Calculated properties

monoclinic ZrO2 in P21/c, Al-H pair (Al_Zr–H_i), charge -1, spin 1/2, about C1 symmetry, nucleus: Zr with 7 O at 2.07 to 2.32 Å, 3.32 Å from the atom with the most spin by PBEsol on HSE06 geometries (remark: not checked against measurements; this charge is never the stable one) => quadrupolar coupling constant of ⁹¹Zr -24.0 MHz
hydrogenated amorphous silicon carbonitride (SiCN:H) with 21% H (modelled as Si46N32C26H28), reaction Si-H + HBr → Si-Br + H2 of one molecule with one Si-H bond, at one 1.49 Å bond picked as typical, with the attacked Si bonded to 1 H, 1 N and 2 C, and the leaving H to 1 Si by rev-vdW-DF2 on r²SCAN+rVV10 geometries (remark: barely checked against measurements; the glass is a bond-switching model; this glass's gap and easiest reactions may be those of defects; probably about 0.2 eV too low, to judge by coupled cluster on molecules) => E(TS) − E(free molecule) − E(empty glass) 1.74 eV, activation barrier ΔE‡ referenced to the molecule's most stable precursor state at the bond 0.38 eV
the reaction Rh(C2H4)2(acac)* → Rh(CH3C(O)CHC(CH2)O)(C2H4)2* + H* on Rh(111) precovered with 10.2 Si per nm², 1.57 nm² cell, acac: acetylacetonate by harmonic transition-state theory on rev-vdW-DF2 (remark: this method missed its lab check on clean surfaces' barriers; the surface itself rearranges; a bond is so stretched that an adsorbate may be little more than its pieces; an adsorbed state may be short-lived; may be too fast, as any rise to the separated fragments isn't counted) => decadic logarithm of the forward rate coefficient in s⁻¹ at 200 °C 2.6, decadic logarithm of the forward rate coefficient in s⁻¹ at 300 °C 4.4, decadic logarithm of the forward rate coefficient in s⁻¹ at 400 °C 5.7
surface reaction CH3CH2OH_ads → CH2CH2OH_ads + H_ads on Ru(0001) with 9.8 × 10¹⁴ cm⁻² of preadsorbed O, in-plane cell area 1.02 nm² by harmonic transition-state theory on r²SCAN+rVV10//rev-vdW-DF2 (remark: the same calculation in rev-vdW-DF2 missed its lab check on clean surfaces' barriers) => decadic logarithm of the forward rate coefficient in s⁻¹ at 200 °C 2.9, decadic logarithm of the forward rate coefficient in s⁻¹ at 300 °C 4.4, decadic logarithm of the forward rate coefficient in s⁻¹ at 400 °C 5.5, base-10 logarithm of the per-site reverse rate constant in s⁻¹ at 300 °C and unit coverages 9.9